First-principles data

freestanding (001)-oriented antipolar Pbca ZrO₂ thin film with a thickness of 6 cation layers, indexed on a 10.1 × 5.3 × 5.1 Å cell, bare, doped with 2 Gd for Zr and 1 O vacancy per 53 Å² cell, dopants in the outermost cation layer by r2SCAN+rVV10 (remark: this method missed its lab check; includes a lasting rearrangement of the host; the doped film is only metastable with the dopants in the middle; includes a rearrangement of a face with the dopants in the middle) -> E_seg relative to the slab center (negative favors segregation) -0.647 eV per Gd